Simulation summary

A $\mathrm{Sn_{Hf}}$-$\mathrm{H_{i}}$ pair in monoclinic HfO$_2$ [P2$_1$/c] (spin magnetic moments of 0 and 1 μB in charge states -1 and -2, respectively, metastable in charge state -1) was studied in r²SCAN (remark: one charge is never the lowest (negative U); the pair isn't bound at some charges; the host also self-traps holes; such energies were too low in their lab check), where its vertical emission energy for radiative capture of a hole by the defect in charge state -2 equals 2.89 eV.
$\mathrm{Ag_{Zr}}$ in monoclinic ZrO$_2$ [P2$_1$/c] (total spin moment of 1 μB in the 0 charge state and 0 μB in the -1 charge state) was studied in DD-r2SCAN (remark: one charge is never the lowest (negative U); the same atoms are lower as another defect; such values missed their lab check), where its vertical emission energy for recombination of a conduction band electron with the defect in charge state 0 equals 3.02 eV and its vertical absorption energy for exciting an electron from the defect at charge -1 to the conduction band equals 5.82 eV.